Computed values

wurtzite ZnTe, conduction-band electrons / PBEsol on HSE06 bands+SOC / 300 K drift mobility: 1400 cm² V⁻¹ s⁻¹ / weighted mobility μ_w at 300 K: 57 cm² V⁻¹ s⁻¹ / diffusion constant at 300 K: 36 cm²/s / transport relaxation time τ at 300 K: 98 fs / acoustic phonon contribution to resistivity (to the nearest 5%): 5 / transport effective mass at 300 K: 0.13 m_0